vdW-DF gives Co2In9K (P6/mmm) (P = 2 GPa) a density of states N(E) averaged over approximately EF ± 0.4 eV of 0.429 states/eV per atom.

r2SCAN gives Ni5Pt3Si8 (Cm) a density of states N(E) averaged over approximately EF ± 0.4 eV of 0.288 states/eV per atom.

PBEsol gives MgZn2-type Al2Hf ((0001) in-plane biaxial strain of +1%) (remark: doubtful: the average over energy may be far from the value at the Fermi level itself, and can even change the other way) a density of states N(E) averaged over approximately EF ± 0.4 eV of 0.375 states/eV per atom.

WC gives HfWTi2O8 (Imm2) (-2.4% uniaxial strain along [010]) (remark: doubtful: the average over energy may be far from the value at the Fermi level itself, and can even change the other way) a density of states N(E) averaged over approximately EF ± 0.4 eV of 0.463 states/eV per atom and a spin polarisation of the electronic states near the Fermi level of 40.72 %.